DFT results

Ti3In in Pm-3m
functional: vdW-DF3-opt2
remark: doubtful: it includes the strain energy of another functional's geometry
E_f: -0.14 eV atom⁻¹

B2Fe (10-10) surface in P6_3/mmc, #194, 9.6-Å-thick slab
functional: rev-vdW-DF2
magnetic moment per atom: 0.06 μB/atom